{"formula": "bare Mo(110) versus amorphous Si3N4 with 4.3 NH2 and 4.3 NH per nm²", "case": "initial uptake of MoCl5 after the inhibitor pyrrole (100 Pa; a full layer wherever it stays), precursor at 10 Pa", "xc": "transition-state theory on r2SCAN+rVV10 (no better than guessing on published processes)", "remark": "this method missed its lab check on sticking probabilities; first steps on ideal surfaces, not a film's selectivity; one patch of a glass that a learned potential made; the limits are for a further step that takes 1 s or no time; the slab has a lower form; this approach missed its lab check on selectivity; uptake on Mo(110) is rough; uptake on Si3N4 is rough", "lower limit of log10 of the uptake rate on Mo(110) over that on Si3N4 (550 °C)": -3.5, "upper limit of log10 of the uptake rate on Mo(110) over that on Si3N4 (550 °C)": 0.5}